Calculated properties

a mean-field microkinetic model on RPBE//rev-vdW-DF2 (worse than guessing on published processes) predicts that thermal ALD of Ru on Ru(0001) from Ru(Me-amd)2(CO)2, then O3, then H2 (doses: 10 Pa for 2 s then 100 Pa for 10 s then 100 Pa for 10 s, with 5 s purges, Me-amd: N,N'-dimethylacetamidinate) (remark: this model missed its lab check; the model has no sink for the precursor's carbon, so any that stays limits growth; no growth of Ru; that may be false, as this functional puts deposition too far uphill) has a net growth per cycle (GPC) of Ru at 200 °C of 0.00 atoms/nm² and a net growth per cycle (GPC) of Ru at 300 °C of 0.00 atoms/nm².